DFT results

LAK on r2SCAN geometries predicts that an In atom (bonded to 5 O; 3.22 Å from the defect) at interstitial H (charge -1; as H on metal; nearest metals Zn at 1.6 Å, In at 1.8 Å, In at 3.2 Å, In at 3.4 Å and Ga at 3.5 Å) in amorphous oxide with a metal composition of In:Ga:Zn = 2:1:1 (remark: such values missed their lab check, which had only other elements; a learned potential made the glass; usually not the lowest form at this charge; includes a lasting rearrangement of the glass) has a quadrupole coupling C_Q of ¹¹⁵In of -214 MHz.
r2SCAN+rVV10 predicts that yttrium replacing indium in InP has a Bader charge of the Y atom (defect charge 0) of 1.85 e.
rev-vdW-DF2 gives a 3-atom Ir cluster on the bare α-Al2O3(0001) surface (most stable structure located, not reacted with the substrate) (remark: the same calculation in r2SCAN+rVV10 missed its lab check; the flat form isn't level) a binding energy per atom against isolated adatoms (positive if bound) of 2.12 eV, an energy to detach one atom as an isolated adatom of 3.11 eV, an energy per atom relative to the bulk metal of 3.24 eV and a binding energy per atom against free atoms (positive if bound) of 4.47 eV.
LC-ωPBE-D3(BJ)/SMD//B3LYP-D4 gives the aqueous cleavage of the Si-N bond of Si(NH2)2F-NHSiH3 (a cluster model of silicon nitride) by H3PO4 (6 further explicit waters, etchant at 1 mol/L, associative path) (remark: this method missed its lab check; probably overstates the barrier, as another protonated group would leave first; ωB97M-V's Si-N barriers are far below those from measured etch rates) a Gibbs energy barrier at 25 °C (largest rise from the reactants or any minimum reached first) of 39.4 kJ/mol and a log10 of the Eyring rate per bond in s⁻¹ (25 °C, 1 mol/L of etchant) of 5.9.
transition-state theory on r2SCAN+rVV10 gives the reaction Ru(dmbd)(CO)3 → Ru(dmbd)(CO)2* + CO* (Ru(dmbd)(CO)3 = tricarbonyl(2,3-dimethylbutadiene)ruthenium) at a full inhibitor layer of butylphosphonic acid (bound by BuPO3H2 → PC4H10O3* + ½ H2; 5.4 per nm²) on bare Cu(111) (1.48 nm² cell, gas at 10 Pa) (remark: not checked against measurements; a surface atom is drawn up, over an unknown barrier; from a constrained structure, not a true saddle; the final products' energy is unknown; the inhibitors move aside, over an unknown barrier; with estimated vibrations) a log10 of the net rate per site in s⁻¹, ignoring competing reactions (150 °C) of -49.8, a log10 of the net rate per site in s⁻¹, ignoring competing reactions (250 °C) of -41.0 and a log10 of the net rate per site in s⁻¹, ignoring competing reactions (350 °C) of -34.9.
HSE06 ΔSCF on r2SCAN geometries predicts that a boron–fluorine defect pair (B_Si–F_C) in 4H-SiC (4H polytype, charge +2, on the Si site with 4 C at 1.88 to 1.89 Å and the C site with 4 Si at 1.88 to 1.90 Å, atom: F with 3 Si at 1.93 to 2.33 Å, part of the defect) (remark: such values missed their lab check, which had only other elements) has a core-level F 1s binding-energy shift (relative to F on C's site at charge +1) of 0.59 eV.
RPBE//rev-vdW-DF2 predicts that dissociation of adsorbed Si2Cl6 into 2 adsorbed SiCl3 on the Ni/Si-terminated NiSi(111) surface (remark: only an estimate, as no saddle converged) has an energy of the transition state relative to the gas-phase reactant of 1.55 eV.
RPBE ΔSCF on r2SCAN+rVV10 geometries gives a Si atom (in H4NSi2; bonded to 3 H and N) of reacted trisilylamine (split into SiH2 (on N and Ta), 3 × H (on Ta) and H4NSi2 (on N and Ta)) on bare cubic TaN(100), distorted (coverage 0.65 per nm²) (remark: not checked against measurements; the thin slab distorts; the surface is metastable, as it has a lower form; the slab is probably too thin, so it may be 0.4 eV off; other products may be lower) a core-level Si 2p3/2 binding-energy shift (relative to Si bonded to 3 H and N in gaseous SiH3(NSi2H6), after adding the adsorbate-free surface's work function) of -2.55 eV.
PBE0-D3(BJ)//ωB97X-D3(BJ) gives the gas-phase dissociation SiF3(NH2) → SiF2(NH2) + F (remark: not checked against measurements) a bond dissociation energy at 0 K of 6.75 eV.
PBE0-D3(BJ)//ωB97X-D3(BJ) gives gaseous Mo(O)H (name: hydridooxomolybdenum) (remark: not checked against measurements; a ground state's spin is unsure) an adiabatic electron affinity of 1.21 eV and an anion vertical detachment energy of 1.29 eV.
unimolecular rate theory on r2SCAN-D4//PBE0-D3(BJ) gives gaseous SiCl2F2 (10 Pa diluted in 100 Pa N2) (remark: the same calculation in ωB97M-V missed its lab check on main-group rates) a log10 of an upper bound on the total one-step unimolecular decomposition rate in s⁻¹ (100 °C) of -48.4, a log10 of an upper bound on the total one-step unimolecular decomposition rate in s⁻¹ (200 °C) of -34.8, a log10 of an upper bound on the total one-step unimolecular decomposition rate in s⁻¹ (300 °C) of -26.1 and a log10 of an upper bound on the total one-step unimolecular decomposition rate in s⁻¹ (400 °C) of -20.1.
rev-vdW-DF2//r2SCAN+rVV10 gives the etch step (*Si)2(*SiH)GeH + F2(g) → (*Si)(*SiH)GeHF + *SiF (F2 breaking the Ge-Si back bond) on Si0.5Ge0.5(100)-(2×1), with one H on each dimer atom (at a site where one Ge atom starts bonded to H at 1.54, Si at 2.40, Si at 2.41, Si at 2.44 Å, 1.22 nm² cell) (remark: not checked against measurements; one random arrangement of the alloy) a reaction energy (from the separated reactants to the product) of -5.87 eV.
r2SCAN+rVV10 predicts that monoclinic (P21/c) Hf0.5Zr0.5O2 with Fe on 18.8% of the cation sites and compensating vacancies on 4.69% of the O sites (stress-free, one quasi-random Hf13Zr13Fe6O61 cell) (remark: not checked against measurements; an electronic state is unsure) has a shortest edge of the pseudocubic cell of 5.109 Å, a middle edge of the pseudocubic cell of 5.132 Å and a longest edge of the pseudocubic cell of 5.276 Å.
r2SCAN+rVV10 gives ClF3 adsorbate on the clean (0001) surface of cobalt (coverage 1.19 per nm², reacted: split into Cl (on Co) and 3 × F (on Co), 3 Cl-F bonds opened) a nonlocal dispersion term of the adsorption energy of -0.40 eV.
PBE0-D3(BJ) gives the gas-phase reaction SnH3F → SnH2F + H a bond dissociation enthalpy at 298 K of 302.2 kJ/mol and a reaction entropy at 298 K and 1 bar of 125 J/(mol K).
r2SCAN-D4//ωB97X-D3(BJ) gives the AsCl2⁻ + NCO channel of dissociative attachment to AsCl2(NCO) in the gas phase (remark: not checked against measurements; a ground state's spin is unsure) a thermochemical threshold energy at 0 K of 1.53 eV.
optB88-vdW//rev-vdW-DF2 gives SiCl2I2* → SiClI2* + Cl* on Si-terminated TiSi(210) (b < c < a) (remark: not checked against measurements; an adsorbate has partly split) a reaction energy (each species adsorbed separately) of -0.87 eV.
r2SCAN+rVV10 on rescaled rev-vdW-DF2 geometries predicts that In in place of one Si atom 4.2 Å below the Si-terminated MnP-type RhSi(011) surface (axes b < a < c) (remark: the same calculation in rev-vdW-DF2 missed its lab check on pure metals) has a substitution energy (In taken from gaseous InH3 minus 3/2 H2, Si returned to solid Si) of 0.06 eV.
rev-vdW-DF2 predicts that Pt(111) with an adlayer of Al atoms (cell cross-section 1.29 nm^2) (remark: not checked against measurements) has a mean formation energy per adsorbate (0.8 per nm², against Al(s)) of -1.63 eV, a mean formation energy per adsorbate (2.3 per nm², against Al(s)) of -1.51 eV, a mean formation energy per adsorbate (4.7 per nm², against Al(s)) of -1.53 eV, a mean formation energy per adsorbate (7.0 per nm², against Al(s)) of -1.35 eV, a mean formation energy per adsorbate (9.3 per nm², against Al(s)) of -1.29 eV and a mean formation energy per adsorbate (11.7 per nm², against Al(s)) of -1.17 eV.
r2SCAN predicts that a Ga atom (with a share of the trapped electrons; neighbours O at 1.90, 1.98 and 1.98 Å; nearest metal Ga at 2.58 Å; 1.62 Å from the defect) at an O vacancy (charge 0; the missing O was bonded to 2 Ga and 1 Zn; nearest metals Ga at 1.6 Å, Ga at 1.8 Å, Zn at 2.5 Å, Ga at 3.0 Å and Ga at 3.3 Å) in amorphous Ga-Zn oxide (Ga:Zn = 5:1) (remark: not checked against measurements; a learned potential made the glass; with the core hole its sign may differ) has an initial-state Ga 1s binding-energy shift (relative to its element's mean in the defect-free film) of 0.28 eV and an initial-state Ga 1s binding-energy shift (relative to the same atom without the defect) of -0.01 eV.
transition-state theory on optB88-vdW//r2SCAN+rVV10 predicts that the reaction O-[C4H12NSi]* + HfCp(NMe2)3 → O-Hf(C5H5)(NMe2)2* + [C4H12NSi]NMe2 (HfCp(NMe2)3 = (cyclopentadienyl)tris(dimethylamido)hafnium) at a full inhibitor layer of bis(dimethylamino)dimethylsilane (bound by SiMe2(NMe2)2 + H* → SiC4H12N* + C2H7N; 1.7 per nm²), less one molecule per cell, on a-HfO2 slab with 6.7 surface OH per nm² (cell footprint 1.19 nm², gas pressure set to 10 Pa) (remark: not checked against measurements; from a constrained structure, not a true saddle; one patch of a glass that a learned potential made; with estimated vibrations) has a log10 of the rate constant of the reaction from the adsorbed state in s⁻¹ (250 °C) of -12.6.
ωB97M-V//ωB97X-D3(BJ) gives gaseous Co(OAc)⁻ (rearranged, anion of: (acetato)cobalt) a ground-state spin multiplicity of 4.
scalar-relativistic ωB97M-V gives a two-atom system of uncharged N and Os in free space (pair energy minus the sum of the isolated-atom energies, lowest state found) (remark: not checked against measurements; lacks spin-orbit coupling, which matters here) an interaction energy (1.4 Å apart) of -3.183 eV and an interaction energy (1.5 Å apart) of -4.811 eV.
r2SCAN ΔSCF on r2SCAN+rVV10 geometries gives a surface Ti atom (bonded to 8 Si, and to Co of the adsorbate; level with the adsorbate-free surface's top heavy atom) beside reacted CoCp(CO)2 (split into C5H5Co (on Si and Ti), CO (on Ti) and CO (on Si and Ti)) on bare C54-phase TiSi2(001) (surface coverage 0.64 nm⁻²) (remark: its lab check passed, but had no case like this; the thin slab distorts; the surface is metastable, as it has a lower form; its calibration, in a metal, may not carry over; other products may be lower) a core-level Ti 2p3/2 binding energy (from the Fermi level, calibrated to one measured line) of 453.99 eV.